Computed values

With PBEsol on rescaled r²SCAN geometries, we obtain for the B-B pair (interstitial B) in Cu (space group Fm-3m) (108-site supercell, 3.96 Å apart, sharing 1 host neighbour, each B beside 6 Cu) (remark: not checked against measurements; the lone B has another site of nearly the same energy; the interaction reaches far, so further shells and periodic images may matter; may not be converged with the k-mesh) a binding energy (positive if they attract) of 0.073 eV.